Crystal; Symmetry; Case; Theory; Mean nearest-neighbor separation [Å]; Slab thickness between the outermost nuclei [Å]; Shortest interatomic distance [Å]
AuIn2; Fm-3m; (311) surface, 7.9 Å film; r²SCAN; 2.765; 6.717; 2.723